Simulation summary

## NbSiP (space group P4/nmm)
PET-MAD-S 1.6 (machine-learned potential) results
G_Hill: 84.10 GPa
VRH-averaged elastic modulus E: 213.3 GPa
C11: 274.7 GPa
C12: 102.1 GPa
C13: 69.49 GPa
C33: 352.0 GPa

## Cl5CrLi2O (space group Cm, No. 8)
r2SCAN results
remark: without LO-TO splitting
highest Γ-point phonon frequency: 1079 cm-1

## HgI2 (space group Cmc21), at 0.5 GPa
rVV10 results
lowest zone-centre optic mode frequency (negative when imaginary): 13.08 cm-1

## BaGaPdSr (space group R3m, No. 160), pressure: 2 GPa
MS1 results
mean atomic volume: 33.5 Å^3/atom